Simulation summary

[r2SCAN] BiIn₂TeO₈ [Cmmm]: ε′(633 nm) = 4.3, imaginary part of the relative permittivity at 633 nm = 0.80
[r2SCAN+rVV10] TiSeS [R3m]: volume per atom = 21.3 Å3/atom
[r2SCAN] Ca4Ni4Ge3 [Cmcm]: avg. Bader vol. (Ca) = 14.5 Å3, avg. Bader vol. (Ni) = 18.5 Å3, avg. Bader vol. (Ge) = 26.4 Å3
[r2SCAN] Sr₂NdSbO₆ [P2₁/c]: stiffness coefficient c44 = 67.1 GPa, stiffness coefficient c55 = 57.0 GPa, stiffness coefficient c66 = 84.1 GPa, stiffness coefficient c15 = -1.0 GPa, stiffness coefficient c25 = 10.3 GPa, stiffness coefficient c35 = -11.9 GPa
[HSE06] CuCo4FeSe8 [F-43m]: calculated VBM–CBM gap = 0.75 eV
[r2SCAN] Sc₄Au₅Al [P4/mmm]: avg. Bader vol. (Sc) = 10.9 Å3, avg. Bader vol. (Au) = 26.8 Å3, avg. Bader vol. (Al) = 9.6 Å3
[r2SCAN] RuNb4S8 [P63/mmc]: reflectivity (450 nm) = 38 %, reflectivity (550 nm) = 38 %, reflectivity (633 nm) = 32 %, reflectivity (650 nm) = 32 %
[r2SCAN] Y₃Ag₄SnS₈ [R3̄m]: imaginary dielectric function ε_2 (interband only) at 3 eV = 3.5, imaginary dielectric function ε_2 (interband only) at 5 eV = 9.6
[r2SCAN] Ca4PdAg3 [P4/mmm]: shear modulus = 19.3 GPa, tensile modulus = 50.4 GPa, Poisson's ratio ν = 0.31, density = 5.08 g cm⁻³, bulk modulus −V(∂P/∂V) = 44.2 GPa, universal elastic anisotropy (A_U) = 0.14
[r2SCAN+rVV10 shifted to the HSE06 gap] SrIn(BF4)F2 [P1]: direct absorption onset at α = 1 μm⁻¹ = 4.48 eV, calculated absorption threshold measured from the band-gap energy = 0.06 eV, direct absorption onset at α = 10 μm⁻¹ = 4.55 eV, α_dir(589 nm) = 0.00 per μm, theoretical maximum power conversion efficiency of a 0.5 μm thick solar cell from direct absorption = 0.0 %
[r2SCAN+rVV10] CuS₂Br [P2₁/c]: energy above the convex hull = 0.0 meV/atom, energy of cohesion = 3.19 eV/atom, density = 3.72 g cm⁻³
[HSE06] Mg₃₀CoAlO₃₂ [P4/mmm]: largest absolute integrated magnetization in any Co atomic sphere = 1.85 μ_B
[r2SCAN] anti-ThCr2Si2-type Dy₂BiO₂: average partial charge on dysprosium by Bader partitioning = 2.02 e, average partial charge on bismuth by Bader partitioning = -1.23 e, average partial charge on oxygen by Bader partitioning = -1.41 e
[r2SCAN+U] Zn₂FeV₃O₈ [R3̄m]: hole effective density of states (Nv) at 300 K = 6.3e+20 cm^-3, VB1–VB2 splitting in the spin channel of the VBM = 0.25 eV, energy separation between the spin-up and spin-down valence-band maxima = 1.34 eV
[r2SCAN+rVV10] MnVTe₄ [P2/m]: stiffness coefficient c44 = 9.1 GPa, stiffness coefficient c55 = 8.9 GPa, stiffness coefficient c66 = 25.9 GPa, stiffness coefficient c15 = -1.3 GPa, stiffness coefficient c25 = -0.8 GPa, stiffness coefficient c35 = 0.5 GPa
[r2SCAN] Ba₂AgZn₃ [Fmmm]: unscreened Drude plasma frequency ħω_p = 3.94 eV, smallest principal value of unscreened ħω_p = 3.62 eV, lowest plasmon energy = 8.51 eV, localized surface plasmon resonance quality factor −ε_1/ε_2 at 633 nm = 1.2, solar absorptance α_s (opaque) = 31 %, visible light transmittance of a 10 nm film = 46 %